DFT results

TaTe2, Nb_Ta in a sheet, on 1 of 12 sublattice sites by HISS (remark: doubtful: the cells may differ in a second way, such as a distortion that only some of them made, so their differences needn't come from the stated change) → theoretical widest gap near the Fermi level 0.367 eV, theoretical gap between filled and empty levels 0.367 eV
Ga3Al2P2As3 (Cm, no. 8), Zn_Al (site 2 of 2), on 1 of 6 sublattice sites by r²SCAN → theoretical widest gap near the Fermi level 1.679 eV, theoretical gap between filled and empty levels 0.000 eV
K2NaInBr4 (P2/m, no. 10) by LDA → theoretical widest gap near the Fermi level 2.791 eV, theoretical gap between filled and empty levels 2.791 eV
CsPb2F5 (I4/mmm, no. 139) by HSE06 → theoretical widest gap near the Fermi level 4.921 eV, theoretical gap between filled and empty levels 4.921 eV
Y3Ag3SnSe8 (R-3m, no. 166) by GAM → theoretical widest gap near the Fermi level 0.611 eV, theoretical gap between filled and empty levels 0.000 eV
YFBr2, ultrathin sheet by LDA → theoretical widest gap near the Fermi level 3.443 eV, theoretical gap between filled and empty levels 3.443 eV
Mn2GeBr6 (C2/m), S substituting for Br (next to 2 Ge and 1 Mn), 1 in 24 by PBE0-1/3 → theoretical widest gap near the Fermi level 2.826 eV, theoretical gap between filled and empty levels 2.125 eV, net spin moment of the cell 39 μB, largest spin moment on one atom 4.594 μB
In2Ga2S3Se (R3m, no. 160) by r2SCANh → theoretical widest gap near the Fermi level 1.770 eV, theoretical gap between filled and empty levels 1.770 eV
kesterite Cu2ZnGeS4 (I-4) by HSE06 → theoretical widest gap near the Fermi level 1.953 eV, theoretical gap between filled and empty levels 1.953 eV; vs lab value: optical gap = 1.85 eV (kesterite, powder, 298 K, direct-transition Tauc plot, synthesized with 5% sulfur excess, diffuse reflectance)
Li6AsSb (P-6m2, no. 187), neutral O_i, cell size N_atoms = 24 by AM05 → theoretical widest gap near the Fermi level 0.574 eV, theoretical gap between filled and empty levels 0.574 eV
Zn2SSe (Pm, no. 6), neutral Se_S (site 3 of 4), cell size N_atoms = 32 by r²SCAN → theoretical widest gap near the Fermi level 2.106 eV, theoretical gap between filled and empty levels 2.106 eV
Hg3SSe2 (Cm, no. 8), Cd_Hg (next to 1 S and 3 Se), on 1 of 18 sublattice sites by PBE0-1/3 → theoretical widest gap near the Fermi level 1.263 eV, theoretical gap between filled and empty levels 1.263 eV
La2YLuO6 (R3, no. 146) by PBEsol → theoretical widest gap near the Fermi level 3.845 eV, theoretical gap between filled and empty levels 3.845 eV
Sc4C3 (I-43d), Mn substituting for Sc, 1 in 16 by HSEsol → theoretical widest gap near the Fermi level 0.529 eV, theoretical gap between filled and empty levels 0.000 eV, net spin moment of the cell 4 μB, largest spin moment on one atom 3.583 μB
CoC4N2H8O4 (C2/m, no. 12), neutral V_C (3-fold site), cell size N_atoms = 38 by DD-r2SCANH → theoretical widest gap near the Fermi level 5.236 eV, theoretical gap between filled and empty levels 5.236 eV, net spin moment of the cell 6 μB, largest spin moment on one atom 2.693 μB
ScSb5Se3Te6 (P1, no. 1), neutral Sc_Sb (site 2 of 5), cell size N_atoms = 30 by mBEEF → theoretical widest gap near the Fermi level 0.881 eV, theoretical gap between filled and empty levels 0.881 eV